crystal, symmetry, functional, density of states within about 0.2 eV of the Fermi energy [states/eV per atom]
hexagonal V₂CGe, "P6₃/mmc, #194", rVV10, 0.651